DFT results

crystal & case & functional & remark & result \\
\hline
Ru(CH₃)(CO)(ads) → Ru(CO)(ads) + CH₃(ads) on Ru(0001) & - & harmonic transition-state theory on RPBE//rev-vdW-DF2 & - & log10(kf/s⁻¹) at 200 °C 5.5; log10(kf/s⁻¹) at 300 °C 6.7; log10(kf/s⁻¹) at 400 °C 7.6; log₁₀(k_−1/s⁻¹), reverse step, per site with θ = 1 for each reacting adsorbate, T = 300 °C 9.7 \\
CH₃N* → CH₂N* + H* on Si-terminated HfSi(210) (b < c < a) & - & harmonic transition-state theory on rev-vdW-DF2 & this method missed its lab check on barriers & log10(kf/s⁻¹) at 200 °C 4.2; log10(kf/s⁻¹) at 300 °C 5.7; log10(kf/s⁻¹) at 400 °C 6.7; log₁₀(k_−1/s⁻¹), reverse step, per site with θ = 1 for each reacting adsorbate, T = 300 °C 10.0 \\
CCHCHCHC* → CHCHCHC* + C* on Ir(111) & - & harmonic transition-state theory on RPBE//rev-vdW-DF2 & - & log10(kf/s⁻¹) at 200 °C -5.6; log10(kf/s⁻¹) at 300 °C -2.5; log10(kf/s⁻¹) at 400 °C -0.3; log₁₀(k_−1/s⁻¹), reverse step, per site with θ = 1 for each reacting adsorbate, T = 300 °C 4.4 \\
cleavage of nitrogen from surface-bound CH₃N, with CH₃ and N both staying adsorbed, on TaSi₂(101̄2) terminated by silicon & - & harmonic transition-state theory on rev-vdW-DF2 & this method missed its lab check on barriers; the surface itself rearranges & log10(kf/s⁻¹) at 200 °C -4.7; log10(kf/s⁻¹) at 300 °C -1.5; log10(kf/s⁻¹) at 400 °C 0.8; log₁₀(k_−1/s⁻¹), reverse step, per site with θ = 1 for each reacting adsorbate, T = 300 °C -4.7 \\
cleavage of hydrogen from surface-bound CH₃C(C)CH₃, with CH₃C(C)CH₂ and H both staying adsorbed, on Mo₅Si₃(110) terminated by silicon & - & harmonic transition-state theory on r2SCAN+rVV10//rev-vdW-DF2 & the same calculation in rev-vdW-DF2 missed its lab check on barriers & log10(kf/s⁻¹) at 200 °C 2.3; log10(kf/s⁻¹) at 300 °C 4.3; log10(kf/s⁻¹) at 400 °C 5.6; log₁₀(k_−1/s⁻¹), reverse step, per site with θ = 1 for each reacting adsorbate, T = 300 °C 3.6 \\
the reaction Ru(acac)* + H* → Ru* + Hacac* on Al-terminated RuAl(100) & Hacac: acetylacetone (enol), acac: acetylacetonate & harmonic transition-state theory on r2SCAN+rVV10//rev-vdW-DF2 & the same calculation in rev-vdW-DF2 missed its lab check on barriers; the barrier may be far too high, as the path may not begin at the reactant's lowest pose; only an estimate, as no saddle converged & common logarithm of the rate constant of the forward reaction in s⁻¹ per site, at 200 °C and unit coverages -4.9; common logarithm of the rate constant of the forward reaction in s⁻¹ per site, at 300 °C and unit coverages -1.6; common logarithm of the rate constant of the forward reaction in s⁻¹ per site, at 400 °C and unit coverages 0.7; log₁₀(k_−1/s⁻¹), reverse step, per site with θ = 1 for each reacting adsorbate, T = 300 °C 4.4 \\
the reaction Rh(acac)* + H* → Rh* + Hacac* on Al/Rh-terminated RhAl(110) & Hacac: acetylacetone (enol), acac: acetylacetonate & harmonic transition-state theory on optB88-vdW//rev-vdW-DF2 & the same calculation in rev-vdW-DF2 missed its lab check on barriers; a much lower path may exist; an earlier saddle may be higher & common logarithm of the rate constant of the forward reaction in s⁻¹ per site, at 200 °C and unit coverages -3.5; common logarithm of the rate constant of the forward reaction in s⁻¹ per site, at 300 °C and unit coverages -0.4; common logarithm of the rate constant of the forward reaction in s⁻¹ per site, at 400 °C and unit coverages 1.8; log₁₀(k_−1/s⁻¹), reverse step, per site with θ = 1 for each reacting adsorbate, T = 300 °C 10.0 \\
the reaction Mo(NH)F* → MoNF* + H* on Mo/N-terminated β-Mo2N(001) & - & harmonic transition-state theory on RPBE//rev-vdW-DF2 & - & log10(kf/s⁻¹) at 200 °C 2.0; log10(kf/s⁻¹) at 300 °C 4.0; log10(kf/s⁻¹) at 400 °C 5.4; log₁₀(k_−1/s⁻¹), reverse step, per site with θ = 1 for each reacting adsorbate, T = 300 °C 3.4 \\